Calculated properties

Compound	Case	Functional	Remark	Nuclear quadrupole coupling constant C_Q of ¹⁷O [MHz]
amorphous InGaZnO4	O atom (bonded to 1 In, 1 Ga and 1 Zn; 3.24 Å from the defect) at an O vacancy holding one H (charge -1; as H on metal; the missing O was bonded to 2 Ga and 1 Zn; nearest metals Ga at 1.9 Å, Zn at 2.5 Å, Ga at 2.9 Å, Ga at 3.1 Å and In at 3.6 Å)	HSE06 on r2SCAN geometries	such values missed their lab check; a learned potential made the glass; metals trap two of the electrons, and in HSE06 such forms are almost never as stable as charge +1; includes a lasting rearrangement of the glass	6.33